## intermediate in the aqueous cleavage of the Si-O bond of Si(OH)3-OB(OH)2 (a cluster model of borosilicate glass) by H2F3⁻, 3 further explicit waters, etchant at 1 mol/L, associative path; at this point: adduct
ωB97M-V/SMD//B3LYP-D4 results
Wiberg index of the scissile Si–O bond to the leaving group: 0.53
IAO charge on the central Si atom: 1.92 e
IAO charge on the leaving O: -0.88 e
Si-F Wiberg bond order (new bond): 0.48